| Crystal | Space group | System | Functional | Remark | Result |
|---|---|---|---|---|---|
| wurtzite GaN | P63mc | F on N's site, in its lowest form at each charge | hybrid DFT (HSE06) | not checked against measurements | lowest principal value of the elastic dipole (positive if it expands the crystal) (charge 0) -1.2 eV; middle principal value of the elastic dipole (positive if it expands the crystal) (charge 0) 9.4 eV; highest principal value of the elastic dipole (positive if it expands the crystal) (charge 0) 13.3 eV |
| c-In2O3 | - | F-Si pair (F_O–Si_In), lowest-energy configuration for each charge state | DFT (r2SCAN) | not checked against measurements | lowest principal value of the elastic dipole (positive if it expands the crystal) (charge +2, Fermi level at the valence band top) -10.0 eV; middle principal value of the elastic dipole (positive if it expands the crystal) (charge +2, Fermi level at the valence band top) -6.9 eV; highest principal value of the elastic dipole (positive if it expands the crystal) (charge +2, Fermi level at the valence band top) -3.3 eV |
| alpha-Al2O3 | - | vacancy-H pair (V_Al–H_i), lowest-energy configuration for each charge state | DD-r2SCAN | not checked against measurements | lowest principal value of the elastic dipole (positive if it expands the crystal) (charge -2, Fermi level at the valence band top) -1.2 eV; middle principal value of the elastic dipole (positive if it expands the crystal) (charge -2, Fermi level at the valence band top) 9.7 eV; highest principal value of the elastic dipole (positive if it expands the crystal) (charge -2, Fermi level at the valence band top) 14.0 eV |
| fluorite-type CoSi2 | Fm-3m, #225 | Ge-vacancy pair (Ge_Si–V_Si), lowest-energy structure on the migration pathway | RPBE | a rival form or path lies close; not checked against measurements | lowest principal value of the elastic dipole (positive if it expands the crystal) -2.0 eV; middle principal value of the elastic dipole (positive if it expands the crystal) -1.8 eV; highest principal value of the elastic dipole (positive if it expands the crystal) 0.4 eV |
| wurtzite AlN | P63mc | Os on Al's site, in its lowest form at each charge | DFT (r2SCAN) | not checked against measurements | lowest principal value of the elastic dipole (positive if it expands the crystal) (charge -1, Fermi level at the valence band top) -5.0 eV; middle principal value of the elastic dipole (positive if it expands the crystal) (charge -1, Fermi level at the valence band top) 16.2 eV; highest principal value of the elastic dipole (positive if it expands the crystal) (charge -1, Fermi level at the valence band top) 16.2 eV |
| 4H-SiC | P6_3mc, #186 | interstitial Zr atom, lowest-energy structure on the migration pathway | hybrid DFT (HSE06) | not checked against measurements | lowest principal value of the elastic dipole (positive if it expands the crystal) (charge +4, Fermi level at the valence band top) 18.2 eV; middle principal value of the elastic dipole (positive if it expands the crystal) (charge +4, Fermi level at the valence band top) 36.7 eV; highest principal value of the elastic dipole (positive if it expands the crystal) (charge +4, Fermi level at the valence band top) 36.7 eV |
| θ-TaN | P-6m2, #187 | Cr atom occupying a Ta lattice site | DFT (r2SCAN) | not checked against measurements | lowest principal value of the elastic dipole (positive if it expands the crystal) -14.1 eV; middle principal value of the elastic dipole (positive if it expands the crystal) -9.0 eV; highest principal value of the elastic dipole (positive if it expands the crystal) -9.0 eV |
| polar orthorhombic HfO2 | Pca2_1, #29 | Al-H pair (Al_Hf–H_i), lowest-energy configuration for each charge state | DD-r2SCAN | not checked against measurements | lowest principal value of the elastic dipole (positive if it expands the crystal) (charge 0) -9.8 eV; middle principal value of the elastic dipole (positive if it expands the crystal) (charge 0) -3.7 eV; highest principal value of the elastic dipole (positive if it expands the crystal) (charge 0) 7.6 eV |
| HfSiO4 | I41/amd | Cu on Hf's site, in its lowest form at each charge | hybrid DFT (HSE06) | the supercell may bias an open shell's anisotropy; not checked against measurements | lowest principal value of the elastic dipole (positive if it expands the crystal) (charge -1, Fermi level at the valence band top) -5.7 eV; middle principal value of the elastic dipole (positive if it expands the crystal) (charge -1, Fermi level at the valence band top) -3.2 eV; highest principal value of the elastic dipole (positive if it expands the crystal) (charge -1, Fermi level at the valence band top) 5.2 eV |
| α-quartz SiO2 | P3_221, #154 | Os atom occupying a Si lattice site, lowest-energy configuration for each charge state | DFT (r2SCAN) | the supercell may bias an open shell's anisotropy; not checked against measurements | lowest principal value of the elastic dipole (positive if it expands the crystal) (charge +1, Fermi level at the valence band top) -1.5 eV; middle principal value of the elastic dipole (positive if it expands the crystal) (charge +1, Fermi level at the valence band top) 1.3 eV; highest principal value of the elastic dipole (positive if it expands the crystal) (charge +1, Fermi level at the valence band top) 5.8 eV |
| Si | - | Ge-vacancy pair (Ge_Si–V_Si), lowest-energy configuration for each charge state | DFT (r2SCAN) | - | lowest principal value of the elastic dipole (positive if it expands the crystal) (charge +1, Fermi level at the valence band top) -7.9 eV; middle principal value of the elastic dipole (positive if it expands the crystal) (charge +1, Fermi level at the valence band top) -6.4 eV; highest principal value of the elastic dipole (positive if it expands the crystal) (charge +1, Fermi level at the valence band top) 2.2 eV |
| InGaZnO4 | P2/m, #10 | O-O pair (O_i–O_i), cation-ordered structure, lowest-energy configuration for each charge state | DFT (r2SCAN) | the pair may not be bound; not checked against measurements | lowest principal value of the elastic dipole (positive if it expands the crystal) (charge +2, Fermi level at the valence band top) 20.7 eV; middle principal value of the elastic dipole (positive if it expands the crystal) (charge +2, Fermi level at the valence band top) 27.7 eV; highest principal value of the elastic dipole (positive if it expands the crystal) (charge +2, Fermi level at the valence band top) 34.5 eV |
| monoclinic ZrO2 | - | Cu atom occupying a Zr lattice site, lowest-energy configuration for each charge state | hybrid DFT (HSE06) | the supercell may bias an open shell's anisotropy; not checked against measurements | lowest principal value of the elastic dipole (positive if it expands the crystal) (charge -2, Fermi level at the valence band top) -3.1 eV; middle principal value of the elastic dipole (positive if it expands the crystal) (charge -2, Fermi level at the valence band top) 3.6 eV; highest principal value of the elastic dipole (positive if it expands the crystal) (charge -2, Fermi level at the valence band top) 7.5 eV |
| CuAu-type InGaAs2 | - | interstitial Be atom, chemically ordered alloy, most stable configuration on the diffusion path | DFT (r2SCAN) | a rival form or path lies close; not checked against measurements | lowest principal value of the elastic dipole (positive if it expands the crystal) (charge +2, Fermi level at the valence band top) 1.8 eV; middle principal value of the elastic dipole (positive if it expands the crystal) (charge +2, Fermi level at the valence band top) 6.1 eV; highest principal value of the elastic dipole (positive if it expands the crystal) (charge +2, Fermi level at the valence band top) 6.1 eV |
| diamond (C) | - | interstitial Br atom, lowest-energy structure on the migration pathway | DFT (r2SCAN) | depends on the cell's size; this method missed its lab check | lowest principal value of the elastic dipole (positive if it expands the crystal) (charge -1, Fermi level at the valence band top) 57.3 eV; middle principal value of the elastic dipole (positive if it expands the crystal) (charge -1, Fermi level at the valence band top) 58.1 eV; highest principal value of the elastic dipole (positive if it expands the crystal) (charge -1, Fermi level at the valence band top) 103.0 eV |
| cubic BAs | F-43m, #216 | vacancy-H pair (V_B–H_i), lowest-energy configuration for each charge state | DFT (r2SCAN) | not checked against measurements | lowest principal value of the elastic dipole (positive if it expands the crystal) (charge -1, Fermi level at the valence band top) -3.4 eV; middle principal value of the elastic dipole (positive if it expands the crystal) (charge -1, Fermi level at the valence band top) 1.2 eV; highest principal value of the elastic dipole (positive if it expands the crystal) (charge -1, Fermi level at the valence band top) 5.2 eV |